{"formula": "Si•(Si₂Ge) dangling bond near the SiO2/Si0.5Ge0.5(001) interface with the Si0.5Ge0.5 held to the Si in-plane lattice", "case": "0.8 Å into the Si0.5Ge0.5 from interface 2, total charge 0, reaction: Si• + NH3 → Si-NH2 + H", "xc": "r2SCAN+rVV10 + transition-state theory with a kT/h prefactor", "remark": "one path at one site in one model; the bonds that change differ from those named; the released atom ends up bonded, not free; not checked against measurements", "log10 of the reverse-reaction rate per second with zero-point vibrational energy correction, 125 °C": 3.2, "log10 of the reverse-reaction rate per second with zero-point vibrational energy correction, 400 °C": 7.4}
{"formula": "silicon dangling bond with two Si neighbors and one O neighbor, near the interface between Si(001) and Al2O3", "case": "0.6 Å into the Si from interface 2, the lower (001) face of Si against Al2O3, total charge 0, reaction: Si• + HCl → Si-Cl + H", "xc": "LC-ωPBE + transition-state theory with a kT/h prefactor", "remark": "one path at one site in one model; the released atom ends up bonded, not free; an end point may not be fully relaxed; more than one step, with one saddle converged; not checked against measurements", "log10 of the reverse-reaction rate per second with zero-point vibrational energy correction, 125 °C": -4.5, "log10 of the reverse-reaction rate per second with zero-point vibrational energy correction, 400 °C": 2.8}
{"formula": "dangling bond on an N atom bonded to three Ga, near the HfO2–GaN(0001) interface", "case": "1.2 Å into the GaN from interface 2, the N face, (000-1), of GaN against HfO2, total charge 0, reaction: N• + H2 → N-H + H", "xc": "r2SCAN + transition-state theory with a kT/h prefactor", "remark": "one path at one site in one model; the released atom ends up bonded, not free; the products have a lower arrangement; not checked against measurements", "log10 of the reverse-reaction rate per second with zero-point vibrational energy correction, 125 °C": -12.2, "log10 of the reverse-reaction rate per second with zero-point vibrational energy correction, 400 °C": -1.7}
{"formula": "silicon dangling bond with two Si neighbors and one O neighbor, near the interface between Si(001) and HfO2", "case": "0.4 Å into the Si from interface 1, the upper (001) face of Si against HfO2, total charge 0, reaction: Si-H + NH3 → Si-NH2 + H2", "xc": "HSE06 + transition-state theory with a kT/h prefactor", "remark": "one path at one site in one model; the products have a lower arrangement; not checked against measurements", "log10 of the reverse-reaction rate per second with zero-point vibrational energy correction, 125 °C": -6.8, "log10 of the reverse-reaction rate per second with zero-point vibrational energy correction, 400 °C": 1.5}
{"formula": "silicon dangling bond with C_2O back-bonds near the interface of a SiO2 layer on 3C-SiC(001)", "case": "0.8 Å into the 3C-SiC from interface 1, total charge 0, reaction: Si• + H2O → Si-OH + H", "xc": "HSE06 + transition-state theory with a kT/h prefactor", "remark": "one path at one site in one model; the bonds that change differ from those named; a higher saddle may be missing; the products have a lower arrangement; not checked against measurements", "log10 of the reverse-reaction rate per second with zero-point vibrational energy correction, 125 °C": 4.2, "log10 of the reverse-reaction rate per second with zero-point vibrational energy correction, 400 °C": 8.0}
{"formula": "intact Al–O bond near the interface of amorphous Al2O3 on a SnO(001) substrate", "case": "0.4 Å into the amorphous Al2O3 from interface 1, total charge 0, reaction: Al-O + HF → Al-F + H-O", "xc": "RPBE + transition-state theory with a kT/h prefactor", "remark": "one path at one site in one model; the bonds that change differ from those named; an end point may not be fully relaxed; may include a change elsewhere in the stack; more than one step, with one saddle converged; HSE06 and r2SCAN have different tops; not checked against measurements", "log10 of the reverse-reaction rate per second with zero-point vibrational energy correction, 125 °C": 2.3, "log10 of the reverse-reaction rate per second with zero-point vibrational energy correction, 400 °C": 6.9}
{"formula": "ordinary bond between two Si atoms near the boundary between SiO2 and Si0.75Ge0.25(001) epitaxially strained to Si", "case": "1.5 Å into the Si0.75Ge0.25 from interface 1, total charge 0, reaction: Si-Si + HF → Si-F + H-Si", "xc": "r2SCAN+rVV10 + transition-state theory with a kT/h prefactor", "remark": "one path at one site in one model; not checked against measurements", "log10 of the reverse-reaction rate per second with zero-point vibrational energy correction, 125 °C": -8.7, "log10 of the reverse-reaction rate per second with zero-point vibrational energy correction, 400 °C": 0.4}
{"formula": "a Si dangling bond (backed by three O) near the interface of SiO2 on Si(110)", "case": "4.3 Å into the amorphous SiO2 from interface 2, total charge 0, reaction: Si-H + HCl → Si-Cl + H2", "xc": "r2SCAN + transition-state theory with a kT/h prefactor", "remark": "one path at one site in one model; not checked against measurements", "log10 of the reverse-reaction rate per second with zero-point vibrational energy correction, 125 °C": -19.1, "log10 of the reverse-reaction rate per second with zero-point vibrational energy correction, 400 °C": -5.8}